Simulation summary

Compound	Functional	Remark	Result
La-doped Ta$_{2}$O$_{5}$ glass (23 cation % La)	r2SCAN+rVV10	a learned potential made the glass	average La Born effective charge Z* 4.49 e; average O Born effective charge Z* -2.45 e; average Ta Born effective charge Z* 5.86 e
antimony-tellurium-selenium glass (28 at.% Sb, 10 at.% Te and 62 at.% Se)	r2SCAN+rVV10	a learned potential made the glass	average Sb Born effective charge Z* 3.12 e; average Se Born effective charge Z* -1.61 e; average Te Born effective charge Z* 1.20 e
amorphous Si87Al13 oxide	r2SCAN+rVV10	a learned potential made the glass; the cells have voids	average Al Born effective charge Z* 2.62 e; average O Born effective charge Z* -1.61 e; average Si Born effective charge Z* 3.18 e
Si$_{15.3}$Bi$_{12.9}$Pb$_{11}$O$_{60.9}$ glass	r2SCAN+rVV10	a learned potential made the glass	average Bi Born effective charge Z* 3.82 e; average O Born effective charge Z* -2.18 e; average Pb Born effective charge Z* 2.92 e; average Si Born effective charge Z* 3.36 e
Zr$_{23.4}$Sr$_{14.9}$O$_{61.7}$ glass	r2SCAN+rVV10	a learned potential made the glass	average O Born effective charge Z* -2.42 e; average Sr Born effective charge Z* 2.56 e; average Zr Born effective charge Z* 4.75 e
Si:H glass (35 at.% H, mass density 2.146 g cm⁻³)	r2SCAN+rVV10	a learned potential made the glass	average H Born effective charge Z* -0.63 e; average Si Born effective charge Z* 0.34 e
Al$_{13.7}$Hf$_{12.3}$Ta$_{8.2}$O$_{65.8}$ glass	r2SCAN+rVV10	a learned potential made the glass	average Al Born effective charge Z* 3.05 e; average Hf Born effective charge Z* 4.90 e; average O Born effective charge Z* -2.26 e; average Ta Born effective charge Z* 5.56 e
Al$_{21.4}$Si$_{15.5}$O$_{63.1}$ glass	r2SCAN+rVV10	a learned potential made the glass	average Al Born effective charge Z* 2.76 e; average O Born effective charge Z* -1.71 e; average Si Born effective charge Z* 3.17 e
germanium-antimony-selenium glass (18 at.% Ge, 6 at.% Sb and 76 at.% Se)	r2SCAN+rVV10	a learned potential made the glass	average Ge Born effective charge Z* 2.43 e; average Sb Born effective charge Z* 2.54 e; average Se Born effective charge Z* -0.77 e
amorphous Zr43Si29Y28 oxide	r2SCAN+rVV10	a learned potential made the glass	average O Born effective charge Z* -2.22 e; average Si Born effective charge Z* 3.44 e; average Y Born effective charge Z* 3.82 e; average Zr Born effective charge Z* 4.84 e
Al$_{22.2}$B$_{20.5}$O$_{43.5}$N$_{13.7}$ glass	r2SCAN+rVV10	a learned potential made the glass	average Al Born effective charge Z* 2.78 e; average B Born effective charge Z* 2.11 e; average N Born effective charge Z* -2.03 e; average O Born effective charge Z* -1.78 e
amorphous Hf85Al15 oxynitride with 22% N	r2SCAN+rVV10	a learned potential made the glass	average Al Born effective charge Z* 2.98 e; average Hf Born effective charge Z* 4.87 e; average N Born effective charge Z* -3.07 e; average O Born effective charge Z* -2.52 e
Si$_{0.611}$C$_{0.084}$N$_{0.305}$:H glass (5 at.% H, mass density 2.353 g cm⁻³)	r2SCAN+rVV10	a learned potential made the glass	average C Born effective charge Z* -2.67 e; average H Born effective charge Z* -0.56 e; average N Born effective charge Z* -2.99 e; average Si Born effective charge Z* 1.91 e
Lu$_{2}$O$_{3}$ glass	r2SCAN+rVV10	a learned potential made the glass	average Lu Born effective charge Z* 3.56 e; average O Born effective charge Z* -2.37 e
amorphous Al64Si36 oxide	r2SCAN+rVV10	a learned potential made the glass	average Al Born effective charge Z* 2.76 e; average O Born effective charge Z* -1.73 e; average Si Born effective charge Z* 3.18 e
Ba-doped SiO$_{2}$ glass (9 cation % Ba)	r2SCAN+rVV10	a learned potential made the glass	average Ba Born effective charge Z* 2.56 e; average O Born effective charge Z* -1.64 e; average Si Born effective charge Z* 3.20 e